At the r2SCAN with HSE06 band edges level, F on Se's site in OsSbSe [P21/c] shows a unpaired electrons (charge +1) of 0.00, a unpaired electrons (charge 0) of 1, a unpaired electrons (charge -1) of 0.00 and a unpaired electrons (charge -3) of 0.00.